DFT results

HSE gives the (100) facet of AgHfZr [I4mm, no. 107] (4.8 Å thick film) (remark: doubtful: it includes the strain energy of another functional's geometry) a surface energy γ of 1.91 J/m2.
r²SCAN predicts that the (010) facet of IrTe6V2 [C2/m, no. 12] (4.0 Å thick film) has a surface energy γ of 0.56 J/m2.
MS-PBEl gives the (0001) surface of Nb4Mo3Ru2 [P-3m1] (8.2 Å film) (remark: doubtful: it includes the strain energy of another functional's geometry) a surface energy γ of 3.48 J/m2.
r²SCAN predicts that the (110) facet of Fe2PdPt [P4/mmm, no. 123] (5.7 Å thick film) (remark: doubtful: it includes the strain energy of another functional's geometry) has a surface energy γ of 2.09 J/m2.
HSE gives the (110) facet of BiSn4Te5 [I4/m, no. 87] (21.1 Å thick film) (remark: doubtful: it includes the strain energy of another functional's geometry) a surface energy γ of 0.20 J/m2.
GGA-PBEsol predicts that the (100) facet of gamma-O2Te (10.7 Å thick film) has a surface energy γ of 0.56 J/m2.
HSE predicts that the (100) surface of Hf2ZrC3 [I4/mmm] (9.8 Å film) (remark: doubtful: it includes the strain energy of another functional's geometry) has a surface energy γ of 3.76 J/m2.
HSE gives the (100) surface of AgInSn3 [C2/m] (9.2 Å film) (remark: doubtful: it includes the strain energy of another functional's geometry) a surface energy γ of 0.38 J/m2.
r²SCAN gives the (001) surface of YS2 [P21/c] (11.6 Å film) a surface energy γ of 0.75 J/m2.
GGA-PBEsol predicts that the (001) facet of In2O3 [C2/m, no. 12] (19.8 Å thick film) has a surface energy γ of 0.88 J/m2.
LDA predicts that the (11-20) facet of C2Nb3P2Ti [P3m1, no. 156] (4.9 Å thick film) (remark: doubtful: it includes the strain energy of another functional's geometry) has a surface energy γ of 2.92 J/m2.
r²SCAN predicts that the (001) facet of Ag2Au3Sn2 [C2/m, no. 12] (12.7 Å thick film) (remark: doubtful: it includes the strain energy of another functional's geometry) has a surface energy γ of 0.71 J/m2.